With HISS, we obtain for C interstitial near the amorphous HfO$_{2}$/amorphous InGaZn$_{4}$O$_{7}$ interface (1.1 Å into the amorphous InGaZn4O7 from interface 2, bonded to 3 O at charge +4, bonded to 1 In + 2 O at charge 0) (remark: one site in one model; a metastable level in HSE06; the glass itself may hold the carrier; includes a wider rearrangement of the stack; the defect moves or rebonds away from this site; not converged with the cell's size; the same calculation in HSE06 missed its lab check) a +1/0 CTL referenced to the VBM of amorphous InGaZn$_{4}$O$_{7}$ of 2.75 eV.
Calculations on an O atom (bonded to 1 In, 1 Ga and 1 Zn; 3.55 Å from the defect) at an O vacancy holding one H (charge -1; as H on metal; the missing O was bonded to 2 Ga and 2 Zn; nearest metals Ga at 1.8 Å, Zn at 2.2 Å, Ga at 2.4 Å, Zn at 3.3 Å and Ga at 3.6 Å) in a-In–Ga–Zn–O with cation ratio In:Ga:Zn = 1:3:2 with LAK on r2SCAN geometries (remark: such values missed their lab check; a learned potential made the glass; metals trap two of the electrons, and in HSE06 such forms are almost never as stable as charge +1) yield a ¹⁷O NMR quadrupolar coupling parameter C_Q of 6.11 MHz.
Calculations on Bi on Si's site at the perfect 60° dislocation in Si (Fd-3m) (Burgers vector 1/2⟨110⟩, line along ⟨110⟩, glide plane (111), core structure: glide set, with a 5/7 ring and its core atoms paired along the line, one defect per 15.4 Å of line) with HSE06 on r2SCAN geometries (remark: not checked against measurements) yield a most stable charge state at the dislocation core with the Fermi level at mid-gap of 1 e and a ground-state charge of the defect in bulk material away from the dislocation, E$_{F}$ at the middle of the band gap of 1 e.
Calculations on gaseous Cu(nacnac)(OH2) (name: aqua(N,N'-dimethyl-2,4-pentanediiminato)copper) with binary-encounter-Bethe (BEB) theory on G0W0 levels//ωB97X-D3(BJ) (remark: not checked against measurements) yield a 50 eV total electron ionisation (EI) cross-section of 30.3 Å², a 70 eV total electron ionisation (EI) cross-section of 32.4 Å², a 100 eV total electron ionisation (EI) cross-section of 32.1 Å², a 200 eV total electron ionisation (EI) cross-section of 26.6 Å², a 500 eV total electron ionisation (EI) cross-section of 16.5 Å² and a 1000 eV total electron ionisation (EI) cross-section of 10.3 Å².
Calculations on a 5-atom Au nanocluster on W(110) with O occupying threefold hollows in a (2×1) superstructure at 50% of a monolayer (lowest-lying isomer found, unreacted with the support) with GGA-PBEsol (remark: the same calculation in r2SCAN+rVV10 missed its lab check; a larger cell may hold a lower, longer shape) yield an energy per atom to break the cluster up completely into isolated adatoms on the surface of -0.04 eV, a single-atom removal energy, referenced to an isolated adatom on the surface of -0.27 eV, an E$_{form}$ per atom (vs. bulk metal) of 0.38 eV, an average energy per atom needed to remove all atoms of the cluster from the surface to vacuum as free atoms of 3.35 eV and a fragmentation energy into adsorbed clusters of 3 and 2 atoms of -0.90 eV.
With r²SCAN, we obtain for an added Y atom in a-SiBCN (8% H) (averaged over the lowest-energy site in each cell) (remark: not checked against measurements; the glass is a bond-switching model; the guest binds to a flaw of the glass in some cells; a charge between them is left out, as it didn't stay on the guest) a (3+/1+) charge transition level above the VBM of 0.06 eV.
Calculations on the reaction Ga(N2H4)* + N2H4(g) → Ga(N2H4)2* at a top Ga atom (originally bonded to 5 F) on GaF$_{3}$(01-12) (5-fold-coordinated site) (2.01 nm² supercell) with rev-vdW-DF2//r2SCAN+rVV10 (remark: not checked against measurements; a state may be metastable) yield a reaction energy of the ligand's uptake of -1.41 eV.
With r²SCAN, we obtain for an extra Be atom in amorphous Ni50Zr50 (relaxed from the largest voids, mean over sites) (remark: a learned potential made the glass) an atomic magnetic moment of Be at the saddle of the minimum-barrier hop of 0 μ_B and a distance from Be to its nearest atom at the easiest hop's saddle of 2.12 Å.
Calculations on the (001) surface of α-PbO2-type (Pbcn) GeO2 (with H2O at Δμ = -1.5 eV (relative to the free molecule, 0 K), most stable termination located) with r2SCAN+rVV10 (remark: this method missed its lab check) yield an E$_{s}$ of 1.65 J m⁻².
With HSE, we obtain for the complex formed by zinc-site sodium and a vacant oxygen site in ZnO (charge 0, spin 1/2, about Cs symmetry, nucleus: O with 4 Zn at 1.93 to 2.01 Å, 4.6 Å from the atom with the most spin) (remark: this charge is never the stable one) a PAW-sphere p spin population of the atom of 0.017 electrons.
Calculations on the reaction Al(CH3)2Cl* → Al(CH3)Cl* + CH3* on Al-terminated RuAl(100) precovered with 2.5 Me-amd per nm² (1.61 nm² cell, Me-amd: N,N'-dimethylacetamidinate) with r2SCAN+rVV10//rev-vdW-DF2 (remark: the same calculation in rev-vdW-DF2 missed its lab check on clean surfaces' barriers; the layer rearranges into a higher form than its reference, and a lower one may exist; the clean surface's cell may differ in width) yield a ΔΔE_TS (covered − clean, each vs. gas phase) of 0.14 eV.
Calculations on the reaction Cu(P(CH3)3)(Cp)* → Cu(P(CH3)3)* + (Cp)* on Al-terminated θ-CuAl2(001) precovered with 3.3 (Cp) per nm² (supercell area of 1.83 nm²) with optB88-vdW//rev-vdW-DF2 (remark: the same calculation in rev-vdW-DF2 missed its lab check on clean surfaces' barriers; the barrier may be far too high, as the path may not begin at the reactant's lowest pose; the surface itself rearranges; the layer rearranges into a higher form than its reference, and a lower one may exist; the search may have missed a lower arrangement of the layer; it binds differently on the clean surface) yield a ΔΔE_TS (covered − clean, each vs. gas phase) of 1.28 eV.